Computed values

formula, space group, case, functional, remark, "change in fault energy per 1% of sites, estimated for a dilute random solid solution [mJ/m²]"
Ti (titanium), P6₃/mmc, W substituting for Ti at the I2 intrinsic stacking fault on (0001), r2SCAN, this method missed its lab check, -20.6
Ru, P63/mmc, Mn on Ru's site at the I2 stacking fault on (0001), r2SCAN, this method missed its lab check, -15.8
Ag (elemental silver), Fm-3m, substitutional La on the Ag site at the (111) intrinsic stacking fault, r²SCAN (VASP), this method missed its lab check, -1.1
Ir (iridium), Fm-3m, substitutional Si solute on the Ir site at a coherent (111) twin boundary, r2SCAN, this method missed its lab check, -6.9
Os (osmium), P6₃/mmc, Li substituting for Os at the I2 intrinsic stacking fault on (0001), r2SCAN, this method missed its lab check; the reference site may not be converged, -24.7
Cu (copper), Fm-3m, substitutional Co on the Cu site at the (111) intrinsic stacking fault, r2SCAN, this method missed its lab check, 6.0
Au (gold), Fm-3m, substitutional Sb solute on the Au site at a coherent (111) twin boundary, r²SCAN (VASP), this method missed its lab check, -1.7
Al (aluminum), Fm-3m, substitutional Ca on the Al site at the (111) intrinsic stacking fault, r²SCAN (VASP), this method missed its lab check, -17.6
Zr (zirconium), P6₃/mmc, W substituting for Zr at the I2 intrinsic stacking fault on (0001), r2SCAN, this method missed its lab check; a lower structure may be missing, -18.1
Rh, Fm-3m, Ta on Rh's site at the coherent twin boundary on (111), r2SCAN, this method missed its lab check, -8.4
Pt (platinum), Fm-3m, substitutional Pd solute on the Pt site at a coherent (111) twin boundary, r2SCAN, this method missed its lab check, -0.9